When the (111) CuSn2 surface in #225 (film 11.1 angstroms in thickness) is calculated with BEEF-vdW, the work function φ is 4.3 eV.
We ran HSE06 on Sn substituting for Bi in a sheet of SiBiTe3 (1 in 6) (remark: doubtful) and found that its work function φ is 5.1 eV.
We ran PBEsol on the (001) Zr8Si surface in #139 (film 8.4 angstroms in thickness) and found that its work function φ is 3.8 eV.
When the (10-10) CuGe surface in #194 (film 13.1 angstroms in thickness) is calculated with r2SCAN, the work function φ is 4.6 eV.
When the (100) Ca3Pt2Au surface in #65 (film 9.8 angstroms in thickness) is calculated with v2-sregTM, the work function φ is 2.9 eV.
When the (001) Ti2BN surface in #63 (film 4.5 angstroms in thickness) is calculated with r2SCAN, the work function φ is 3.5 eV.
We ran HSE06 on the (110) Zr8N3O2 surface in #12 (film 5.5 angstroms in thickness) and found that its work function φ is 3.1 eV.
When the (0001) Ta2Nb5 surface in #166 (film 6.6 angstroms in thickness) is calculated with LDA, the work function φ is 3.5 eV.
When the (001) MnAu2Ag6 surface in #12 (film 12.1 angstroms in thickness) is calculated with HLE17, the work function φ is 4.6 eV.
When the (001) HfTi5In6 surface in #71 (film 12.6 angstroms in thickness) is calculated with PBEsol, the work function φ is 4.1 eV.
When the (001) NiAl12 surface in #204 (film 3.7 angstroms in thickness) is calculated with HSE06, the work function φ is 4.0 eV.
We ran AM05 on the (110) surface of BaZn2 in Imma (10.5 Å film) and found that its work function φ is 1.4 eV.
When the (001) surface of ZrAuGa in Pnma (11.8 Å film) is calculated with WC, the work function φ is 4.1 eV.
We ran r²SCAN+SOC on the (110) BaCa2Au2 surface in #36 (film 8.3 angstroms in thickness) and found that its work function φ is 2.5 eV.
When the (10-10) Ca2Pd3Sb surface in #194 (film 14.5 angstroms in thickness) is calculated with r2SCAN, the work function φ is 2.9 eV.
We ran HSE12+SOC on a (110) film of ZrRhCuIn (about 9 Å thick, with Co for the outermost Cu) and found that its work function φ is 4.0 eV.